DFT results

[CCSD(T)//ωB97X-D3(BJ)] gaseous Mo(C2H4)(CO)2, name: dicarbonyl(ethylene)molybdenum (remark: not checked against measurements): vertical ionization energy = 7.51 eV, vertical electron affinity = 1.02 eV, adiabatic electron affinity = 1.11 eV, anion vertical detachment energy = 1.73 eV
[B2GP-PLYP-D3(BJ)//ωB97X-D3(BJ)] gaseous phenol: vertical ionization energy = 8.62 eV, adiabatic ionization energy = 8.42 eV
[PBE0-D3(BJ)//ωB97X-D3(BJ)] gaseous AsOF3, name: trifluorooxoarsenic (remark: not checked against measurements): vertical ionization energy = 12.78 eV, adiabatic ionization energy = 12.02 eV, vertical electron affinity = 0.56 eV, adiabatic electron affinity = 2.17 eV, anion vertical detachment energy = 4.29 eV
[B2GP-PLYP-D3(BJ)//ωB97X-D3(BJ)] gaseous ReO2, name: rhenium dioxide (remark: spin-contaminated): vertical ionization energy = 9.82 eV
[B2GP-PLYP-D3(BJ)//ωB97X-D3(BJ)] gaseous Rh(CO)(NH3), name: ammine(carbonyl)rhodium (remark: not checked against measurements): vertical ionization energy = 7.19 eV, vertical electron affinity = 0.97 eV, adiabatic electron affinity = 1.17 eV, anion vertical detachment energy = 1.24 eV
[r2SCAN-D4//ωB97X-D3(BJ)] gaseous Nb(NH2)2, name: diamidoniobium (remark: not checked against measurements): vertical ionization energy = 6.73 eV, adiabatic ionization energy = 6.27 eV, vertical electron affinity = 0.17 eV, adiabatic electron affinity = 0.23 eV, anion vertical detachment energy = 0.22 eV
[PBE0-D3(BJ)//ωB97X-D3(BJ)] gaseous SiH3(SMe), name: (methanethiolato)silane (remark: not checked against measurements): vertical ionization energy = 9.09 eV, adiabatic ionization energy = 8.82 eV
[B2GP-PLYP-D3(BJ)//ωB97X-D3(BJ)] gaseous RuMeF2, name: difluoro(methyl)ruthenium (remark: not checked against measurements): vertical ionization energy = 9.77 eV, vertical electron affinity = 1.78 eV, adiabatic electron affinity = 1.88 eV, anion vertical detachment energy = 2.00 eV
[r2SCAN-D4//ωB97X-D3(BJ)] gaseous Zr(NH2)2, name: diamidozirconium (remark: not checked against measurements; a ground state's spin is unsure; not a one-electron transition, so may not be a spectrum's first strong band): vertical ionization energy = 6.10 eV
[PBE0-D3(BJ)//ωB97X-D3(BJ)] gaseous TaH2F2, name: difluorodihydridotantalum (remark: not checked against measurements): vertical ionization energy = 8.40 eV, adiabatic ionization energy = 8.04 eV, vertical electron affinity = 0.24 eV
[ωB97M-V//ωB97X-D3(BJ)] gaseous WO2(OH)2, name: dihydroxodioxotungsten (remark: not checked against measurements): vertical ionization energy = 11.27 eV, adiabatic ionization energy = 10.67 eV, adiabatic electron affinity = 1.12 eV, anion vertical detachment energy = 2.55 eV
[r2SCAN-D4//ωB97X-D3(BJ)] gaseous Ru(allyl)2, name: bis(allyl)ruthenium (remark: not checked against measurements; a ground state's spin is unsure): vertical ionization energy = 6.95 eV, adiabatic ionization energy = 6.52 eV, adiabatic electron affinity = 1.15 eV
[CCSD(T)//ωB97X-D3(BJ)] gaseous RhFCl, name: chlorofluororhodium (remark: not checked against measurements): vertical ionization energy = 10.57 eV, vertical electron affinity = 2.92 eV, adiabatic electron affinity = 3.01 eV, anion vertical detachment energy = 3.24 eV
[ωB97M-V//ωB97X-D3(BJ)] gaseous WCl4, name: tungsten tetrachloride (remark: not checked against measurements): vertical ionization energy = 8.52 eV, adiabatic ionization energy = 8.25 eV, vertical electron affinity = 1.65 eV, adiabatic electron affinity = 2.30 eV, anion vertical detachment energy = 2.93 eV
[CCSD(T)//ωB97X-D3(BJ)] gaseous Ag(C2H4), name: (ethylene)silver (remark: not checked against measurements): vertical ionization energy = 6.47 eV, adiabatic ionization energy = 6.07 eV, vertical electron affinity = 0.78 eV, adiabatic electron affinity (the anion is in loosely held pieces) = 1.32 eV, anion vertical detachment energy (the anion is in loosely held pieces) = 1.37 eV
[r2SCAN-D4//ωB97X-D3(BJ)] gaseous BF3(py), name: trifluoro(pyridine)boron (remark: not checked against measurements): vertical ionization energy = 10.65 eV, adiabatic ionization energy (the cation is in loosely held pieces) = 9.71 eV, vertical electron affinity = 0.58 eV, adiabatic electron affinity = 1.02 eV, anion vertical detachment energy = 1.25 eV
[B2GP-PLYP-D3(BJ)//ωB97X-D3(BJ)] gaseous In(OiPr)2, name: diisopropoxoindium (remark: not checked against measurements): vertical ionization energy = 7.61 eV, vertical electron affinity = 1.86 eV, adiabatic electron affinity = 2.61 eV, anion vertical detachment energy = 3.05 eV
[CCSD(T)//ωB97X-D3(BJ)] gaseous MgBr2, name: magnesium dibromide: vertical ionization energy = 10.85 eV
[r2SCAN-D4//ωB97X-D3(BJ)] gaseous TaH2F, name: fluorodihydridotantalum (remark: not checked against measurements): vertical ionization energy = 8.24 eV, adiabatic ionization energy = 7.90 eV, vertical electron affinity = 0.62 eV
[PBE0-D3(BJ)//ωB97X-D3(BJ)] gaseous Cu(acac)(N2), name: (acetylacetonato)(dinitrogen)copper (remark: not checked against measurements; an electronic state is unsure): vertical ionization energy = 7.84 eV
[B2GP-PLYP-D3(BJ)//ωB97X-D3(BJ)] gaseous Ga(Me-amd), name: (N,N'-dimethylacetamidinato)gallium (remark: not checked against measurements): vertical ionization energy = 7.55 eV, adiabatic ionization energy = 7.23 eV
[B2GP-PLYP-D3(BJ)//ωB97X-D3(BJ)] gaseous Ag(CNMe), name: (methyl isocyanide)silver (remark: not checked against measurements): vertical ionization energy = 5.67 eV, adiabatic ionization energy = 5.40 eV, vertical electron affinity = 0.14 eV, adiabatic electron affinity (the anion is in loosely held pieces) = 1.33 eV, anion vertical detachment energy (the anion is in loosely held pieces) = 1.59 eV
[r2SCAN-D4//ωB97X-D3(BJ)] gaseous benzotriazole (remark: this method's mean absolute error is over its lab check's limit): vertical ionization energy = 8.85 eV
[B2GP-PLYP-D3(BJ)//ωB97X-D3(BJ)] gaseous NOI, name: iodooxonitrogen (remark: not checked against measurements): vertical ionization energy = 9.56 eV, adiabatic ionization energy = 9.11 eV, vertical electron affinity = 1.58 eV, adiabatic electron affinity (the anion is in loosely held pieces) = 2.48 eV
[CCSD(T)//ωB97X-D3(BJ)] gaseous Sc(SH), name: (sulfanyl)scandium (remark: not checked against measurements; a ground state's spin is unsure): vertical ionization energy = 6.49 eV, adiabatic ionization energy = 6.50 eV, vertical electron affinity = 1.03 eV, adiabatic electron affinity = 1.13 eV
[B2GP-PLYP-D3(BJ)//ωB97X-D3(BJ)] gaseous PO(OMe)2, name: dimethoxooxophosphorus (remark: not checked against measurements): vertical ionization energy = 8.74 eV, adiabatic ionization energy = 7.25 eV, vertical electron affinity = 1.11 eV, adiabatic electron affinity = 2.17 eV, anion vertical detachment energy = 3.21 eV
[ωB97M-V//ωB97X-D3(BJ)] gaseous AsH2(OSiMe3), name: (trimethylsiloxy)arsine (remark: not checked against measurements): vertical ionization energy = 9.76 eV, adiabatic ionization energy = 8.80 eV, adiabatic electron affinity = 0.01 eV, anion vertical detachment energy = 1.97 eV
[PBE0-D3(BJ)//ωB97X-D3(BJ)] gaseous Bi(SiH3), name: (silyl)bismuth (remark: not checked against measurements): vertical ionization energy = 7.77 eV, adiabatic ionization energy = 7.62 eV, vertical electron affinity = 1.49 eV, adiabatic electron affinity = 1.58 eV, anion vertical detachment energy = 1.63 eV
[PBE0-D3(BJ)//ωB97X-D3(BJ)] gaseous AlFI2, name: fluorodiiodoaluminium: vertical ionization energy = 9.69 eV, adiabatic ionization energy = 9.60 eV
[PBE0-D3(BJ)//ωB97X-D3(BJ)] gaseous BCl3(PMe3), name: trichloro(trimethylphosphine)boron (remark: not checked against measurements): vertical ionization energy = 9.41 eV, adiabatic ionization energy (the cation is in loosely held pieces) = 8.72 eV
[B2GP-PLYP-D3(BJ)//ωB97X-D3(BJ)] gaseous Mo(NtBu)2Br, name: bromobis(tert-butylimido)molybdenum (remark: not checked against measurements; spin-contaminated): vertical ionization energy = 7.28 eV, adiabatic ionization energy = 6.75 eV, vertical electron affinity = 1.49 eV, adiabatic electron affinity = 1.71 eV, anion vertical detachment energy = 1.96 eV
[PBE0-D3(BJ)//ωB97X-D3(BJ)] gaseous ReCl5, name: rhenium pentachloride (remark: not checked against measurements): vertical ionization energy = 9.36 eV, adiabatic ionization energy = 9.37 eV, vertical electron affinity = 3.28 eV, adiabatic electron affinity = 3.79 eV, anion vertical detachment energy = 4.35 eV